Relaxed structures from a DFT study of an ordered monolayer of the sulfonic acid C12H26O3S (R-SO3H → RSO3* + H*, R = dodecyl, H* on a surface anion) on bare hexagonal La2O3(0001)

They can include metastable forms, forms that only their symmetry keeps from distorting, and reference structures, such as a clean host or a free molecule. Many lattices were held, and may come from another functional. Learned potentials proposed many of the starting structures, and made any amorphous part.

A slab (24 C, 52 H, 12 La, 24 O and 2 S atoms), relaxed in rev-vdW-DF2 with the first 15 atoms held:
114
Lattice="-5.893 -3.4023 0 0 -6.8046 0 0 0 48" pbc="T T F"
O -1.966 -5.671 1
O -3.93 -2.269 1
O -0.001 -2.269 1
La -3.93 -4.537 1.603
La -0.001 -4.537 1.603
La -1.965 -1.135 1.603
O -3.931 -6.804 3.106
O -0.002 -6.804 3.106
O -1.966 -3.402 3.106
La -1.969 -5.674 4.585
La -3.933 -2.271 4.585
La -0.005 -2.271 4.585
O -3.933 -4.539 5.241
O -0.004 -4.539 5.241
O -1.968 -1.137 5.241
O -3.928 -8.992 7.055
O -1.907 -5.703 7.057
O -0.068 -2.311 7.064
La -5.891 -7.959 7.702
La -1.959 -7.933 7.748
La -3.967 -4.572 7.701
O -2.367 -3.387 9.036
O -5.52 -3.538 9.341
O -3.735 -6.459 9.391
H -1.555 -3.557 9.604
O -0.237 -4.258 10.197
La -3.978 -8.91 10.655
O -1.841 -1.286 10.693
La -1.888 -5.813 10.862
La -5.654 -5.501 11.006
O -3.641 -4.37 11.672
O -5.645 -9.46 12.491
H -3.398 -4.112 12.588
O -4.831 -7.204 12.805
O -1.301 -4.28 13.086
S -5.839 -8.189 13.25
O -2.303 -6.679 13.34
O -2.976 -2.227 13.293
O -0.606 -1.649 13.469
S -1.992 -1.245 13.762
H -5.433 -3.899 14.891
C -5.622 -8.557 15.01
H -3.906 -3.066 14.966
H -5.113 -7.666 15.414
H -0.767 -5.142 15.382
C -4.921 -3.058 15.38
C -2.095 -7.998 15.565
H -3.159 -7.886 15.817
H -1.959 -3.323 15.804
H -0.421 -2.481 15.826
H -1.585 -7.071 15.865
C -1.458 -2.421 16.194
H -4.673 -5.413 16.837
H -3.145 -4.56 16.853
C -4.874 -3.258 16.896
H -0.004 -6.661 17.319
C -4.156 -4.552 17.296
H -4.37 -9.201 17.375
C -1.459 -2.439 17.725
H -1.233 -4.58 17.846
H -5.61 -7.104 17.855
H -2.492 -2.403 18.111
H -0.968 -1.528 18.112
C -0.744 -3.68 18.26
H -3.819 -6.916 18.758
H -2.301 -6.036 18.765
C -4.053 -4.76 18.807
C -3.314 -6.04 19.207
H -5.065 -4.767 19.25
H -3.547 -3.889 19.262
H -4.827 -8.471 19.819
H -0.449 -5.949 19.811
C -0.683 -3.799 19.783
C -5.846 -8.465 20.246
H -1.706 -3.788 20.2
H -0.188 -2.908 20.207
H -2.974 -8.388 20.694
H -1.456 -7.507 20.7
C -3.209 -6.234 20.72
C -2.472 -7.507 21.136
H -4.223 -6.238 21.16
H -2.706 -5.358 21.167
C -5.76 -8.625 21.765
H -5.524 -3.971 21.768
H -4.008 -3.09 21.774
H -5.262 -7.74 22.2
H -0.885 -5.219 22.193
C -5.025 -3.089 22.206
H -2.141 -3.029 22.65
C -2.377 -7.682 22.652
H -0.624 -2.148 22.656
H -3.393 -7.681 23.086
H -1.877 -6.801 23.091
C -1.642 -2.145 23.086
H -4.696 -5.411 23.726
H -3.181 -4.53 23.731
C -4.932 -3.259 23.726
H -4.433 -9.181 24.163
H -0.056 -6.659 24.157
C -4.196 -4.529 24.164
H -5.681 -6.99 24.64
H -1.313 -4.475 24.63
C -1.553 -2.309 24.603
C -0.818 -3.577 25.027
H -2.569 -2.306 25.031
H -1.055 -1.426 25.037
H -3.86 -6.875 25.74
H -2.328 -5.982 25.748
C -4.102 -4.7 25.685
C -3.365 -5.969 26.12
H -5.119 -4.703 26.115
H -3.599 -3.818 26.12
H -0.766 -3.679 26.123
H -3.324 -6.049 27.218

A slab (24 C, 52 H, 12 La, 24 O and 2 S atoms), relaxed in rev-vdW-DF2 with the first 15 atoms held:
114
Lattice="-5.893 -3.4023 0 0 -6.8046 0 0 0 48" pbc="T T F"
O -1.966 -5.671 1
O -3.93 -2.269 1
O -0.001 -2.269 1
La -3.93 -4.537 1.603
La -0.001 -4.537 1.603
La -1.965 -1.135 1.603
O -3.931 -6.804 3.106
O -0.002 -6.804 3.106
O -1.966 -3.402 3.106
La -1.969 -5.674 4.585
La -3.933 -2.271 4.585
La -0.005 -2.271 4.585
O -3.933 -4.539 5.241
O -0.004 -4.539 5.241
O -1.968 -1.137 5.241
O -3.921 -9.022 7.03
O -1.904 -5.711 7.083
O -0.068 -2.292 7.056
La -5.856 -7.935 7.741
La -1.988 -7.937 7.689
La -3.984 -4.533 7.716
O -2.066 -3.78 9.052
O -4.016 -6.398 9.335
O -5.498 -3.346 9.423
H -2.015 -2.935 9.603
O -1.985 -1.449 10.16
La -1.879 -5.814 10.613
La -5.713 -5.591 10.937
O -0.127 -4.428 11
La -4.074 -8.953 11.132
O -3.648 -4.452 11.714
O -0.53 -0.384 12.619
H -3.484 -4.581 12.674
O -2.888 -6.824 12.779
O -2.056 -2.296 12.841
S -1.787 -7.711 13.231
O -5.414 -6.288 13.425
O -4.735 -8.642 13.665
S -5.675 -7.58 14.093
O -1.172 -4.63 14.077
C -1.621 -7.665 15.03
H -0.529 -0.853 15.189
H -2.01 -6.675 15.318
H -1.89 -2.981 15.33
H -3.365 -2.082 15.4
C -2.314 -2.043 15.717
C -5.279 -7.215 15.815
H -4.193 -7.048 15.87
H -5.773 -6.259 16.04
H -5.277 -9.274 16.424
H -0.952 -5.089 16.464
C -5.781 -8.332 16.705
C -2.225 -2.015 17.252
H -2.374 -4.159 17.475
H -3.917 -3.342 17.496
H -2.706 -7.902 17.647
H -1.168 -1.95 17.577
C -2.882 -3.263 17.87
C -5.653 -8.105 18.207
H -4.596 -8.022 18.51
H -0.232 -3.745 18.49
H -1.487 -5.917 18.578
H -5.876 -3.405 18.566
C -0.438 -5.865 18.924
C -2.909 -3.341 19.403
H -3.159 -5.493 19.48
H -4.666 -4.605 19.504
H -1.877 -3.323 19.801
H -3.395 -2.437 19.816
C -3.639 -4.596 19.91
C -0.418 -5.852 20.447
H -2.18 -7.081 20.603
H -0.683 -1.181 20.573
H -5.271 -9.233 20.815
H -0.886 -4.926 20.826
C -1.148 -7.077 20.997
H -3.989 -6.903 21.42
C -3.709 -4.752 21.433
H -5.486 -5.994 21.455
C -4.464 -6.013 21.872
H -2.688 -4.769 21.854
H -4.191 -3.862 21.877
C -1.187 -7.192 22.518
H -1.463 -2.529 22.54
H -2.96 -8.424 22.572
H -1.657 -6.29 22.948
H -0.158 -0.396 22.916
C -1.936 -1.636 22.986
H -4.823 -8.35 23.365
C -4.543 -6.2 23.39
H -0.429 -4.037 23.398
C -5.299 -7.46 23.817
H -3.523 -6.226 23.812
H -5.021 -5.315 23.846
H -2.277 -3.947 24.498
H -3.776 -3.041 24.52
C -2.004 -1.802 24.506
C -2.757 -3.06 24.946
H -0.98 -1.82 24.92
H -2.479 -7.715 24.952
H -5.654 -9.808 25.34
C -5.377 -7.644 25.334
H -1.27 -5.493 25.38
H -4.358 -7.664 25.752
H -5.857 -6.759 25.786
C -0.236 -5.503 25.752
H -3.112 -5.411 26.501
H -4.633 -4.498 26.531
C -2.843 -3.239 26.466
H -0.275 -5.614 26.848
C -3.593 -4.502 26.895
H -1.823 -3.258 26.889
H -3.333 -2.354 26.911
H -3.626 -4.595 27.992

A slab (24 C, 52 H, 12 La, 24 O and 2 S atoms), relaxed in rev-vdW-DF2 with the first 15 atoms held:
114
Lattice="-5.893 -3.4023 0 0 -6.8046 0 0 0 48" pbc="T T F"
O -1.966 -5.671 1
O -3.93 -2.269 1
O -0.001 -2.269 1
La -3.93 -4.537 1.603
La -0.001 -4.537 1.603
La -1.965 -1.135 1.603
O -3.931 -6.804 3.106
O -0.002 -6.804 3.106
O -1.966 -3.402 3.106
La -1.969 -5.674 4.585
La -3.933 -2.271 4.585
La -0.005 -2.271 4.585
O -3.933 -4.539 5.241
O -0.004 -4.539 5.241
O -1.968 -1.137 5.241
O -1.916 -5.69 7.03
O -3.933 -9.001 7.083
O -0.054 -2.316 7.057
La -1.943 -7.909 7.741
La -3.953 -4.586 7.718
La -0.011 -4.56 7.69
O -2.34 -3.299 9.05
O -5.585 -3.678 9.335
O -3.68 -6.488 9.426
H -1.584 -3.68 9.603
O -0.283 -4.396 10.162
La -4.009 -8.924 10.613
La -5.732 -5.551 10.937
O -1.933 -1.297 11.005
La -1.932 -5.854 11.141
O -3.715 -4.33 11.715
O -4.514 -7.064 12.612
H -3.753 -4.126 12.675
O -5.376 -9.288 12.785
O -1.039 -4.028 12.847
S -5.592 -7.889 13.233
O -0.282 -1.535 13.428
O -1.98 -6.574 13.673
O -2.613 -2.09 14.097
S -1.527 -1.113 14.103
C -5.457 -7.76 15.031
H -4.903 -6.818 15.182
H -4.793 -8.592 15.317
H -1.533 -3.527 15.342
H -1.493 -5.253 15.418
C -0.931 -4.362 15.727
C -1.002 -0.943 15.821
H -0.31 -6.894 15.867
H -0.424 -1.85 16.05
H -2.774 -6.7 16.44
H -2.894 -8.448 16.485
C -2.215 -7.612 16.719
C -0.848 -4.294 17.261
H -2.848 -5.079 17.523
H -2.77 -3.335 17.506
H -0.256 -3.412 17.578
H -0.295 -5.169 17.654
C -2.251 -4.228 17.892
C -1.942 -7.613 18.22
H -1.327 -6.746 18.514
H -1.358 -1.703 18.499
H -3.871 -8.467 18.603
H -3.855 -6.72 18.608
C -3.28 -7.599 18.951
C -2.313 -4.217 19.426
H -4.303 -5.066 19.534
H -4.281 -3.316 19.538
H -1.784 -5.1 19.83
H -1.763 -3.342 19.821
C -3.759 -4.198 19.948
C -3.24 -7.606 20.474
H -5.204 -8.475 20.637
H -5.199 -6.726 20.636
H -2.679 -6.731 20.846
H -2.686 -1.685 20.837
C -4.659 -7.602 21.039
H -0.008 -6.726 21.485
C -3.917 -4.201 21.473
H -0.008 -1.673 21.488
H -3.404 -5.081 21.901
C -5.385 -4.199 21.92
H -3.4 -3.325 21.905
C -4.763 -7.601 22.562
H -0.84 -5.078 22.62
H -0.843 -3.326 22.615
H -4.231 -8.478 22.971
H -4.233 -6.723 22.971
C -0.321 -4.2 23.044
H -1.675 -6.729 23.427
C -5.582 -4.197 23.438
H -1.669 -1.678 23.433
H -5.072 -5.072 23.878
H -5.076 -3.318 23.875
C -1.158 -0.798 23.866
H -2.461 -5.078 24.582
C -0.487 -4.196 24.564
H -2.467 -3.326 24.578
H -5.859 -8.472 24.994
H -5.865 -6.718 24.989
C -1.95 -4.2 25.014
H -3.346 -8.488 25.413
H -3.353 -6.724 25.405
C -1.354 -0.794 25.383
C -2.823 -7.603 25.801
H -0.848 -6.719 25.814
H -0.841 -1.666 25.82
C -2.138 -4.197 26.535
H -4.134 -5.091 26.604
H -4.141 -3.317 26.596
H -2.938 -7.598 26.897
H -1.624 -5.074 26.967
C -3.604 -4.2 26.975
H -1.629 -3.314 26.964
H -3.691 -4.196 28.073

A slab (24 C, 52 H, 16 La, 30 O and 2 S atoms), relaxed in rev-vdW-DF2 with the first 20 atoms held:
124
Lattice="-7.8573 0 0 0 -6.8046 0 0 0 48" pbc="T T F"
O -5.894 -5.671 1
O -1.966 -5.671 1
O -3.93 -2.268 1
O -0.001 -2.268 1
La -3.93 -4.537 1.603
La -0.001 -4.537 1.603
La -5.894 -1.135 1.603
La -1.965 -1.135 1.603
O -5.895 -3.402 3.106
O -1.966 -3.402 3.106
O -3.931 0 3.106
O -0.002 0 3.106
La -5.898 -5.674 4.585
La -1.969 -5.674 4.585
La -3.933 -2.271 4.585
La -0.005 -2.271 4.585
O -3.933 -4.539 5.241
O -0.004 -4.539 5.241
O -5.897 -1.137 5.241
O -1.969 -1.137 5.241
O -6.01 -5.733 7.025
O -3.818 -2.331 7.024
O -1.889 -5.634 7.11
O -0.082 -2.225 7.106
La -4.028 -4.625 7.725
La -7.788 -4.45 7.705
La -5.8 -1.226 7.721
La -2.043 -1.055 7.707
O -5.873 -3.445 8.714
O -3.952 -0.032 8.711
O -6.158 -0.971 10.309
O -0.266 -4.576 10.386
O -3.673 -4.368 10.369
O -1.762 -1.223 10.417
La -3.995 -6.746 10.903
La -5.878 -3.339 10.919
La -7.842 -6.689 11.356
La -2.02 -3.307 11.456
O -5.862 -5.443 12.136
O -4.075 -2.06 12.219
O -7.717 -2.631 12.815
O -1.953 -5.975 12.864
H -5.558 -5.666 13.042
H -4.037 -1.727 13.137
O -7.114 -0.531 13.839
O -3.022 -4.116 13.949
O -4.07 -6.368 14.003
S -2.834 -5.57 14.024
H -5.314 -2.815 14.096
S -7.491 -1.926 14.139
C -6.077 -2.726 14.885
O -0.772 -2.071 15.03
H -0.018 -5.516 15.087
H -6.412 -3.744 15.142
H -1.936 -0.297 15.511
C -2.057 -6.007 15.563
H -3.459 -2.437 15.743
H -5.41 -0.902 15.831
C -0.745 -5.314 15.893
H -0.897 -4.225 15.957
C -5.542 -1.965 16.1
H -2.842 -5.77 16.305
C -4.2 -2.546 16.556
H -4.305 -3.636 16.717
H -5.967 -5.538 16.777
H -6.282 -2.009 16.92
C -0.2 -5.866 17.215
H -0.14 -0.164 17.15
H -1.577 -2.312 17.394
C -6.688 -5.305 17.587
H -6.745 -4.201 17.648
H -3.569 -0.81 17.687
C -3.653 -1.905 17.83
H -0.919 -5.641 18.029
C -2.289 -2.472 18.226
H -2.376 -3.57 18.349
H -4.062 -5.516 18.488
H -4.373 -2.047 18.661
C -6.157 -5.854 18.911
H -6.103 -0.154 18.855
H -7.492 -2.227 19.049
C -4.788 -5.298 19.296
H -4.847 -4.194 19.363
H -1.644 -0.771 19.4
C -1.717 -1.87 19.509
H -6.883 -5.624 19.717
C -0.344 -2.432 19.876
H -0.409 -3.536 19.954
H -2.162 -5.491 20.199
H -2.421 -2.046 20.346
H -4.188 -0.154 20.547
C -4.254 -5.855 20.614
H -5.55 -2.208 20.71
C -2.892 -5.287 21.007
H -2.964 -4.185 21.081
H -7.568 -0.766 21.105
C -7.633 -1.869 21.179
H -4.984 -5.641 21.42
C -6.258 -2.435 21.532
H -6.322 -3.54 21.582
H -0.285 -5.371 21.928
H -0.482 -2.079 22.006
H -2.252 -0.146 22.231
C -2.358 -5.852 22.322
H -3.605 -2.215 22.372
C -1.02 -5.249 22.749
C -5.688 -1.904 22.847
H -5.621 -0.8 22.801
H -1.139 -4.157 22.891
H -3.105 -5.683 23.122
H -4.372 -3.584 23.186
C -4.312 -2.479 23.182
H -6.225 -5.356 23.64
H -6.391 -2.133 23.671
H -0.332 -0.154 23.872
C -0.453 -5.871 24.025
C -6.975 -5.258 24.444
C -3.761 -1.993 24.522
H -3.681 -0.894 24.542
H -7.084 -4.183 24.664
H -2.759 -2.405 24.723
H -1.189 -5.756 24.843
H -6.564 -5.745 25.343
H -4.421 -2.295 25.352

A slab (24 C, 52 H, 16 La, 30 O and 2 S atoms), relaxed in rev-vdW-DF2 with the first 20 atoms held:
124
Lattice="-7.8573 0 0 0 -6.8046 0 0 0 48" pbc="T T F"
O -5.894 -5.671 1
O -1.966 -5.671 1
O -3.93 -2.268 1
O -0.001 -2.268 1
La -3.93 -4.537 1.603
La -0.001 -4.537 1.603
La -5.894 -1.135 1.603
La -1.965 -1.135 1.603
O -5.895 -3.402 3.106
O -1.966 -3.402 3.106
O -3.931 0 3.106
O -0.002 0 3.106
La -5.898 -5.674 4.585
La -1.969 -5.674 4.585
La -3.933 -2.271 4.585
La -0.005 -2.271 4.585
O -3.933 -4.539 5.241
O -0.004 -4.539 5.241
O -5.897 -1.137 5.241
O -1.969 -1.137 5.241
O -6.003 -5.723 7.022
O -3.815 -2.336 7.025
O -1.885 -5.636 7.117
O -0.081 -2.226 7.097
La -4.028 -4.624 7.734
La -7.786 -4.443 7.703
La -5.804 -1.223 7.717
La -2.045 -1.061 7.71
O -5.871 -3.443 8.737
O -3.948 -0.032 8.711
O -6.242 -0.919 10.213
O -0.308 -4.507 10.381
O -3.704 -4.373 10.413
O -1.784 -1.246 10.433
La -4.054 -6.759 10.902
La -5.926 -3.323 10.935
La -0.062 -6.647 11.288
La -2.08 -3.31 11.517
O -5.901 -5.511 12.092
O -4.112 -2.095 12.17
O -2.095 -5.899 12.88
O -6.874 -1.577 12.945
H -5.594 -5.606 13.019
H -4.237 -1.811 13.096
O -7.737 -3.769 13.511
O -1.266 -1.786 13.848
S -7.762 -2.343 13.865
O -4.19 -6.42 14.03
S -2.961 -5.609 14.082
O -3.165 -4.163 14.176
H -5.025 -2.305 14.79
H -0.102 -5.662 15.235
H -2.043 -0.459 15.441
C -7.061 -2.088 15.485
C -2.173 -6.181 15.588
H -5.651 -3.733 15.614
C -5.644 -2.63 15.639
H -7.078 -0.992 15.608
C -0.883 -5.492 15.998
H -1.047 -4.402 16.032
H -7.764 -2.536 16.206
H -2.968 -6.018 16.338
H -2.955 -2.445 16.36
C -5.017 -2.113 16.935
H -4.972 -1.007 16.886
H -6.17 -5.687 16.956
C -3.619 -2.66 17.218
H -3.666 -3.764 17.292
C -0.413 -5.994 17.368
H -0.386 -0.296 17.372
C -6.896 -5.457 17.763
H -6.937 -4.353 17.828
H -5.678 -2.356 17.792
H -1.158 -5.713 18.138
H -0.954 -2.472 18.07
H -2.961 -0.982 18.419
C -3.037 -2.085 18.51
H -4.28 -5.713 18.647
C -1.674 -2.656 18.892
H -1.753 -3.755 18.989
H -6.334 -0.321 19.02
C -6.375 -6.021 19.084
H -3.747 -2.27 19.341
C -4.995 -5.484 19.463
H -5.037 -4.38 19.531
H -6.89 -2.484 19.763
H -7.094 -5.788 19.893
H -1.03 -0.973 20.092
C -1.115 -2.073 20.189
H -2.361 -5.737 20.349
C -7.615 -2.654 20.584
H -7.705 -3.752 20.689
H -4.408 -0.351 20.705
C -4.458 -6.052 20.776
H -1.839 -2.252 21.008
C -3.083 -5.505 21.158
H -3.132 -4.4 21.217
H -4.978 -2.514 21.465
H -5.178 -5.83 21.588
H -6.957 -0.969 21.77
C -7.056 -2.066 21.879
H -0.453 -5.752 22.075
C -5.708 -2.66 22.286
H -5.814 -3.756 22.407
H -2.499 -0.36 22.416
C -2.555 -6.061 22.48
H -7.786 -2.227 22.697
C -1.185 -5.51 22.871
H -1.232 -4.404 22.916
H -3.063 -2.61 23.205
H -3.281 -5.839 23.285
H -5.002 -0.972 23.433
C -5.142 -2.059 23.573
H -6.403 -5.756 23.813
C -3.822 -2.697 24.002
C -0.671 -6.047 24.207
H -3.952 -3.771 24.217
H -0.632 -0.346 24.163
H -5.887 -2.168 24.384
C -7.152 -5.497 24.58
H -7.175 -4.397 24.664
H -3.411 -2.22 24.906
H -1.399 -5.798 25.001
H -6.797 -5.9 25.541

A slab (24 C, 52 H, 16 La, 30 O and 2 S atoms), relaxed in rev-vdW-DF2 with the first 20 atoms held:
124
Lattice="-7.8573 0 0 0 -6.8046 0 0 0 48" pbc="T T F"
O -5.894 -5.671 1
O -1.966 -5.671 1
O -3.93 -2.268 1
O -0.001 -2.268 1
La -3.93 -4.537 1.603
La -0.001 -4.537 1.603
La -5.894 -1.135 1.603
La -1.965 -1.135 1.603
O -5.895 -3.402 3.106
O -1.966 -3.402 3.106
O -3.931 0 3.106
O -0.002 0 3.106
La -5.898 -5.674 4.585
La -1.969 -5.674 4.585
La -3.933 -2.271 4.585
La -0.005 -2.271 4.585
O -3.933 -4.539 5.241
O -0.004 -4.539 5.241
O -5.897 -1.137 5.241
O -1.969 -1.137 5.241
O -5.923 -5.626 6.985
O -3.862 -2.213 7.014
O -1.98 -5.716 7.152
O -0.051 -2.351 7.186
La -7.853 -4.645 7.747
La -3.992 -4.478 7.743
La -1.959 -1.156 7.743
La -5.86 -1.105 7.687
O -7.334 -0.24 9.236
O -5.666 -3.115 9.314
O -2.555 -3.542 9.414
O -4.281 -6.458 9.488
O -0.153 -4.588 10.212
O -1.942 -0.961 10.323
La -0.002 -2.255 10.486
La -3.926 -2.12 10.745
La -2.212 -5.531 10.835
La -6.058 -5.649 10.855
O -6.123 -1.14 11.707
O -4.103 -4.279 11.829
O -6.844 -3.705 12.622
H -6.037 -1.416 12.645
O -1.362 -3.16 12.667
H -4.373 -4.36 12.767
O -3.335 -0.225 12.758
O -0.647 -5.456 13.14
S -0.296 -4.025 13.245
O -5.371 -6.022 13.68
S -4.283 -0.187 13.915
O -4.745 -1.543 14.24
H -7.247 -1.619 14.346
H -3.005 -4.307 14.827
C -0.084 -3.579 14.958
H -1.042 -1.645 14.973
C -0.031 -2.06 15.125
H -2.335 -6.679 15.215
H -6.992 -4.064 15.24
C -3.387 -6.383 15.36
H -4.601 -4.601 15.51
H -0.901 -4.043 15.527
C -3.538 -4.884 15.605
H -6.679 -6.504 15.848
H -3.806 -0.158 16.2
H -2.503 -2.468 16.505
C -7.325 -1.659 16.487
H -0.428 -6.526 16.582
H -6.303 -2.075 16.578
C -7.264 -0.143 16.674
C -3.036 -4.505 17.002
H -1.999 -4.867 17.146
H -4.129 -2.643 17.155
C -3.088 -3.003 17.276
H -0.065 -2.113 17.301
H -6.036 -4.543 17.477
H -3.639 -5.042 17.76
C -6.674 -6.542 18.025
H -7.672 -4.625 18.138
H -1.929 -0.632 18.146
H -5.644 -0.139 18.11
C -6.648 -5.032 18.26
C -2.566 -2.635 18.665
H -1.544 -3.044 18.79
H -3.561 -0.718 18.82
H -7.25 -0.221 18.839
C -2.537 -1.13 18.927
H -5.521 -2.627 19.118
H -3.181 -3.134 19.438
C -6.115 -4.645 19.639
H -1.346 -5.564 19.792
H -5.084 -5.035 19.755
H -7.148 -2.75 19.788
C -6.116 -3.139 19.898
C -1.987 -0.764 20.305
H -6.716 -5.152 20.419
H -0.964 -1.175 20.41
H -2.98 -5.653 20.456
C -1.957 -6.064 20.57
H -4.98 -0.746 20.768
H -2.591 -1.264 21.086
C -5.579 -2.764 21.279
H -4.548 -3.157 21.388
H -6.604 -0.866 21.447
H -0.8 -3.683 21.46
C -5.574 -1.261 21.548
C -1.418 -5.699 21.953
H -0.39 -6.096 22.06
H -2.438 -3.798 22.11
H -6.177 -3.275 22.058
C -1.411 -4.196 22.228
H -4.445 -5.654 22.428
H -2.02 -6.211 22.728
C -5.024 -0.895 22.927
H -3.994 -1.288 23.018
H -0.273 -1.798 23.129
C -5.027 -6.194 23.193
H -6.054 -5.793 23.168
C -0.889 -3.834 23.619
H -7.722 -4.235 23.739
H -5.615 -1.413 23.704
H -1.903 -1.913 23.826
C -0.882 -2.328 23.88
H -4.597 -5.951 24.177
H -1.506 -4.343 24.382
H -0.476 -2.087 24.874

A slab (16 La and 24 O atoms), relaxed in rev-vdW-DF2 with the first 20 atoms held:
40
Lattice="-7.8573 0 0 0 -6.8046 0 0 0 48" pbc="T T F"
O -5.894 -5.671 1
O -1.966 -5.671 1
O -3.93 -2.268 1
O -0.001 -2.268 1
La -3.93 -4.537 1.603
La -0.001 -4.537 1.603
La -5.894 -1.135 1.603
La -1.965 -1.135 1.603
O -5.895 -3.402 3.106
O -1.966 -3.402 3.106
O -3.931 0 3.106
O -0.002 0 3.106
La -5.898 -5.674 4.585
La -1.969 -5.674 4.585
La -3.933 -2.271 4.585
La -0.005 -2.271 4.585
O -3.933 -4.539 5.241
O -0.004 -4.539 5.241
O -5.897 -1.137 5.241
O -1.969 -1.137 5.241
O -6.019 -5.736 7.021
O -3.811 -2.334 7.022
O -1.881 -5.631 7.111
O -0.094 -2.228 7.111
La -4.027 -4.64 7.719
La -7.777 -4.436 7.711
La -5.805 -1.237 7.72
La -2.055 -1.034 7.711
O -5.845 -3.455 8.726
O -3.988 -0.053 8.727
O -3.57 -4.354 10.292
O -6.271 -0.95 10.284
O -0.269 -4.421 10.428
O -1.718 -1.023 10.431
La -4.117 -6.765 10.952
La -5.725 -3.361 10.951
La -7.739 -6.47 11.301
La -2.104 -3.071 11.311
O -5.84 -5.483 12.017
O -4.005 -2.08 12.016

A slab (24 C, 52 H, 20 La, 36 O and 2 S atoms), relaxed in rev-vdW-DF2 with the first 25 atoms held:
134
Lattice="-9.8216 3.4023 0 0 -6.8046 0 0 0 48" pbc="T T F"
O -1.966 -5.671 1
O -7.859 -2.269 1
O -3.93 -2.269 1
O -0.001 -2.269 1
O -5.894 1.134 1
La -3.93 -4.537 1.603
La -0.001 -4.537 1.603
La -5.894 -1.135 1.603
La -1.965 -1.135 1.603
La -7.858 2.267 1.603
O -5.895 -3.402 3.106
O -1.966 -3.402 3.106
O -7.859 0 3.106
O -3.931 0 3.106
O -0.002 0 3.106
La -1.969 -5.674 4.585
La -7.862 -2.271 4.585
La -3.933 -2.271 4.585
La -0.005 -2.271 4.585
La -5.898 1.131 4.585
O -3.933 -4.539 5.241
O -0.004 -4.539 5.241
O -5.897 -1.137 5.241
O -1.968 -1.137 5.241
O -7.861 2.265 5.241
O -0.029 -2.311 6.994
O -5.88 1.114 6.993
O -1.901 -5.659 7.052
O -4.004 -2.261 7.094
O -7.854 -2.231 7.236
La -3.921 -4.569 7.693
La -1.976 -1.144 7.688
La -7.871 2.218 7.706
La -9.814 -1.09 7.763
La -5.907 -1.059 7.764
O -7.858 0.457 9.202
O -2.301 -3.399 9.302
O -0.187 -0.472 9.348
O -3.579 0.08 9.267
O -5.729 -3.861 9.439
O -9.719 -1.283 10.277
O -5.937 -1.2 10.268
La -3.986 -2.398 10.627
La -1.901 -5.76 10.657
La -9.735 1.053 10.76
La -7.806 -2.466 10.862
La -6.001 1.062 10.854
O -2.063 -1.204 11.64
O -7.887 2.171 11.58
O -3.855 -4.664 11.752
O -5.861 -2.572 12.643
H -2.173 -1.34 12.605
H -3.825 -4.496 12.715
O -1.079 -3.681 12.81
O -0.419 -6.032 12.978
O -8.518 -0.883 12.953
S -0.085 -4.64 13.348
O -5.421 -0.241 13.306
S -5.22 -1.662 13.64
O -3.808 -2.038 13.812
H -6.481 -4.046 14.499
H -7.09 -1.612 15.007
H -1.808 -0.115 14.983
C -0.154 -4.481 15.126
H -2.322 -4.487 15.207
C -6.083 -2.032 15.16
H -9.754 -0.012 15.302
C -6.119 -3.54 15.411
H -9.134 -1.68 15.504
H -5.092 -3.907 15.593
C -1.472 -4.913 15.772
H -7.334 0.871 15.876
H -5.579 -1.468 15.962
C -1.622 0.377 15.953
H -3.066 -2.032 16.327
H -0.662 -0.033 16.329
H -8.053 -3.557 16.372
C -7.026 -3.916 16.581
H -3.703 0.367 16.556
H -1.502 -4.432 16.768
C -7.074 1.38 16.824
C -2.727 0.016 16.947
H -6.061 1.021 17.094
C -2.804 -1.482 17.25
H -8.25 -1.075 17.303
H -6.703 -3.399 17.504
H -1.797 -1.84 17.547
H -9.085 1.312 17.61
H -4.183 -3.867 17.795
H -2.558 0.568 17.893
C -8.069 0.991 17.917
H -4.802 -1.445 18.096
C -8.091 -0.503 18.234
C -3.793 -1.814 18.37
H -9.463 -2.915 18.555
H -7.097 -0.817 18.608
C -3.876 -3.305 18.699
H -7.844 1.558 18.842
H -0.328 -3.923 18.89
H -2.864 -3.678 18.953
C -9.167 -0.887 19.25
H -5.215 1.135 19.242
H -3.511 -1.254 19.282
C -9.259 -2.39 19.509
H -5.844 -3.247 19.601
C -4.833 -3.628 19.848
H -0.867 -1.375 19.817
H -8.275 -2.765 19.857
H -1.49 -5.773 20.191
H -8.981 -0.357 20.203
C -4.92 1.682 20.158
H -3.911 1.306 20.421
C -0.511 -6.167 20.531
H -6.269 -0.682 20.619
H -4.518 -3.079 20.756
C -0.631 -0.866 20.772
H -6.9 1.731 21.033
H -2.013 -3.281 21.142
H -9.47 2.137 21.094
C -5.894 1.338 21.285
H -0.296 -5.658 21.491
H -2.67 -0.844 21.48
C -5.995 -0.164 21.556
C -1.689 -1.23 21.815
H -4.996 -0.551 21.832
C -1.786 -2.733 22.071
H -5.588 1.862 22.212
H -8.008 -0.149 22.396
H -0.834 -3.129 22.462
C -7.001 -0.519 22.65
H -2.573 -2.973 22.804
H -7.072 -1.609 22.796
H -1.462 -0.703 22.761
H -6.716 -0.069 23.615
